Calculated properties

According to PBEsol ΔSCF on r2SCAN+rVV10 geometries, an Al atom (bonded to 3 C, and to N of the surface) of intact adsorbed AlEt3 on AlN(0001) slab with a mixed top termination of 75% Al–NH2 and 25% Al–NH3 (coverage 1.00 per nm²) (remark: its lab check passed, but had no case like this; the slab has an unscreened polarization field; the slab's own field lowers the top's lines by roughly 0.55 eV against the substrate's; its calibration, in a metal, may not carry over) has an EB(Al 2p3/2) (adsorbate-free surface E_vac = 0, calibrated to one experimental line) of 76.06 eV.

At the r2SCAN ΔSCF on r2SCAN+rVV10 geometries level, an Al atom (in C4H10AlO2; bonded to 2 O, and to 3 O of the surface) of the adsorbed product of the step O-AlMe(OiPr)* + H2O2 → O-Al(OMe)(OiPr)* + H2O (earlier: AlMe2(OiPr) monomer binds at O-H and loses Me as CH4) on hydroxylated α-Al2O3(0001) termination with 15.3 μ-OH/nm² (coverage 0.73 per nm²) (remark: its lab check passed, but had no case like this; its calibration, in a metal, may not carry over; the product may have lower forms) shows an EB(Al 2p3/2) (adsorbate-free surface E_vac = 0, calibrated to one experimental line) of 77.65 eV.

At the RPBE ΔSCF on r2SCAN+rVV10 geometries level, an Al atom (in CH3Al; bonded to C, and to 3 Pt of the surface) of reacted AlMe3 (split into CH3Al (on Pt) and 2 × CH3 (on Pt)) on clean Pt(111) surface (coverage 0.94 per nm²) (remark: its lab check passed, but had no case like this; its calibration, in a metal, may not carry over; other products may be lower) shows an Al 2p3/2 binding energy (referenced to the Fermi level, calibrated to one measured line) of 72.44 eV.